Calculated properties

| formula | space group | functional | mean distance from La to its 6 nearest neighbours [Å] | mean distance from Y to its 6 nearest neighbours [Å] |
|---|---|---|---|---|
| LaY4GaSe4 | Cm | DFT-PBEsol | 2.950 | 2.889 |